First-principles data

Calculations on Li3Ni2H10 (Fmmm) with DFT-r2SCAN yield a H Bader charge of -0.34 e.

Calculations on Cs2RuAsH6 (P-3m1) with DFT-r2SCAN yield a H Bader charge of -0.16 e.

With DFT-r2SCAN, we obtain for CsBH4 (cesium tetrahydridoborate) (F-43m) a H Bader charge of -0.67 e.

With DFT-r2SCAN, we obtain for LiRhH3 (P6_3/mmc) a H Bader charge of -0.29 e.

Calculations on K2RuH6 (Fm-3m) with DFT-r2SCAN yield a H Bader charge of -0.42 e.

Calculations on Mg2RuH6 (Fm-3m) with DFT-r2SCAN yield a H Bader charge of -0.50 e.

Calculations on Na2IrH7 (Imm2) with DFT-r2SCAN yield a H Bader charge of -0.28 e.